First-principles data

Formula, Space group, System, Theory, Remark, Result, experiment
CdIn2S4, #166, -, r2SCAN+D3(BJ), -, hole effective mass m_h* harmonically averaged over directions 0.853 m0, CdIn2S4 (Fd-3m): hole mass 0.3 m_e
C2H9N4Te4P, #9, -, rVV10, doubtful: two programs disagree under rVV10, hole effective mass m_h* harmonically averaged over directions 0.801 m0, -
Rb2SiH6, Fm-3m, -3% biaxial strain in the (111) plane, vdW-DF2, -, hole effective mass m_h* harmonically averaged over directions 1.447 m0, -
In2Se5, #9, -, rev-vdW-DF2, -, hole effective mass m_h* harmonically averaged over directions 1.021 m0, -
Cs2Mg2KTlTe4, Cm, +1.5% shear strain between [100] and [010], N12, -, hole effective mass m_h* harmonically averaged over directions 0.750 m0, -
BeZn4S3Se2, #119, -, PBEsol, -, hole effective mass m_h* harmonically averaged over directions 0.359 m0; G_VRH 36.31 GPa; aggregate Young's modulus Y (VRH) 93.51 GPa; second-order elastic constant C11 129.4 GPa; second-order elastic constant C12 30.27 GPa, -
NaAlS2, #164, -, PBEsol, doubtful, hole effective mass m_h* harmonically averaged over directions 0.760 m0, -
C20H8N2S4, P21, -, rev-vdW-DF2, -, hole effective mass m_h* harmonically averaged over directions 6.981 m0, -